With vdW-DF2, we obtain for CuRbS (space group P6<sub>3</sub>/mmc, no. 194) a V/N of 25.7 Å³ per atom.